First-principles data

compound & space group & case & theory & remark & result \\
\hline
Pd₂RhFe & P4/mmm, #123 & using the FeRhNi₂ cell parameters & TPSS & - & DOS within ~0.2 eV of EF 0.869 states/eV per atom; avg. Fermi velocity vF 3.633 10⁵ m/s; electron spin polarization in an energy window around EF -7.03 %; maximum local spin moment 2.982 μB \\
ScYSe & P4/nmm, #129 & biaxial ε∥ = -0.8%, (001) plane & r2SCAN & - & DOS within ~0.2 eV of EF 0.751 states/eV per atom; total energy per atom referenced to zero strain 1.582 meV atom⁻¹; average in-plane normal stress (+ tensile, − compressive) -1.414 GPa \\
OsCaF₆ & R-3m, #166 & - & LDA & doubtful: the average over energy may be far from the value at the Fermi level itself, and can even change the other way & DOS within ~0.2 eV of EF 0.933 states/eV per atom \\
HgCuF₅ & C2/m, #12 & - & MS1 & - & DOS within ~0.2 eV of EF 0.205 states/eV per atom; electron spin polarization in an energy window around EF 34.14 %; maximum local spin moment 1.123 μB \\
Cr₂VTa₅ & I4/mmm, #139 & biaxial ε∥ = +4.5%, (110) plane & PBEsol & - & DOS within ~0.2 eV of EF 1.177 states/eV per atom; total energy per atom referenced to zero strain 48.55 meV atom⁻¹; average in-plane normal stress (+ tensile, − compressive) 11.87 GPa \\
Mg5Zr3 & I4/mmm & -3% biaxial strain in the (001) plane & HSE06 & - & DOS within ~0.2 eV of EF 0.764 states/eV per atom; total energy per atom referenced to zero strain 13.98 meV atom⁻¹; average in-plane normal stress (+ tensile, − compressive) -3.480 GPa \\
CuAlCo₅ & I4mm, #107 & biaxial ε∥ = +1.6%, (001) plane & PBEsol & - & DOS within ~0.2 eV of EF 1.093 states/eV per atom; electron spin polarization in an energy window around EF -61.97 %; maximum local spin moment 1.736 μB; total energy per atom referenced to zero strain 1.625 meV atom⁻¹; average in-plane normal stress (+ tensile, − compressive) 1.347 GPa \\
Sn₃Te₄ & R-3m, #166 & biaxial ε∥ = +0.75%, (0001) plane & HSE06 & - & DOS within ~0.2 eV of EF 0.185 states/eV per atom \\